{"formula": "Si-I", "case": "substitutional N adjacent to substitutional Sb, charge 0, C3v symmetry, local vibrational mode: the only one, 2-fold degenerate", "xc": "r2SCAN", "harmonic frequency [cm-1]": 676, "harmonic vibrational frequency (64-site supercell, single k-point) [cm-1]": 681, "harmonic vibrational frequency with the defect's ¹⁴N replaced by ¹⁵N [cm-1]": 658}
{"formula": "amorphous SiO2 slab bearing 4.1 OH per square nanometer of surface", "case": "gain peak (mostly the C-H stretch of CH3 bonded to N) in the infrared difference spectrum (after less before, reacting groups only, field normal to the surface, 20 cm-1 line width) of the step O-H* + SiMe2(NMe2)2 → O-SiMe(NMe2)2* + CH4, cell area 1.5 nm²", "xc": "r2SCAN+rVV10", "remark": "such values missed their lab check in r2SCAN+rVV10; one small patch, and a learned potential made the glass; the product may have lower forms", "harmonic vibrational frequency [cm-1]": 3042}